{"formula": "ordered GaP₀.₆₂₅Sb₀.₃₇₅", "sg": "R3", "case": "neutral Sb(Ga) center (next to 4 P), 32-site supercell", "xc": "r²SCAN", "calculated HOMO-LUMO gap [eV]": 0.187}
{"formula": "Al7P3As4", "sg": "R3m", "case": "neutral As vacancy (site 4 of 4), 42-atom cell", "xc": "HSE12s", "calculated HOMO-LUMO gap [eV]": 0.000}
{"formula": "GeAs2", "case": "neutral Ge vacancy (site 2 of 2) in a sheet, 48-atom cell", "xc": "GGA-PBEsol", "calculated HOMO-LUMO gap [eV]": 0.321}
{"formula": "Pb₇SSe₄Te₂", "sg": "Fmm2", "case": "In(Pb) center (site 3 of 7), 1-in-14 replacement", "xc": "GGA-PBEsol", "calculated HOMO-LUMO gap [eV]": 0.000}
{"formula": "In7As5Sb2", "sg": "Cm", "case": "neutral F interstitial, 42-atom cell", "xc": "HSE", "calculated HOMO-LUMO gap [eV]": 0.000}
{"formula": "2H-WSe2", "sg": "P63/mmc", "case": "Rh substituting for W, 25% Rh", "xc": "mTASK", "calculated HOMO-LUMO gap [eV]": 0.000}
{"formula": "stannite-type SnZnCu₂Se₄", "case": "Li(Cu) center, 1-in-10 replacement", "xc": "GGA-PBEsol", "calculated HOMO-LUMO gap [eV]": 0.000}
{"formula": "MnHgF₆", "sg": "R3̄", "case": "neutral Fᵢ center, 32-site supercell", "xc": "DD-r²SCANH", "calculated HOMO-LUMO gap [eV]": 4.985, "net spin magnetization integrated over the cell [Bohr magnetons]": 13, "highest spin magnetic moment among all atomic sites [Bohr magnetons]": 2.705}
{"formula": "Ga₂MgCa", "sg": "Fm3̄m", "case": "Mn(Mg) center, 1-in-8 replacement", "xc": "r²SCAN", "remark": "doubtful: the moment doesn't fit the electron count, so bands are partly filled on this k-mesh", "calculated HOMO-LUMO gap [eV]": 0.000}
{"formula": "PdTl₂Br₄", "sg": "P4/mmm", "xc": "HSE", "calculated HOMO-LUMO gap [eV]": 1.672}
{"formula": "AlLa₅Se₈", "sg": "I4̄", "xc": "rev-vdW-DF2", "calculated HOMO-LUMO gap [eV]": 0.368}
{"formula": "CdCu₂GeSSe₃", "sg": "P1", "case": "Hg(Cd) center, 1-in-5 replacement", "xc": "SOGGA", "calculated HOMO-LUMO gap [eV]": 0.036}